DFT results

Co₂Ge₂Ho [I4/mmm]
functional: DFT (r2SCAN)
formation energy from the elements: -0.56 eV/atom

δ-MoN [P63mc]
functional: DFT (r2SCAN)
formation energy from the elements: -0.51 eV/atom
measured: MoN (phase not stated): formation enthalpy -17 kcal/mol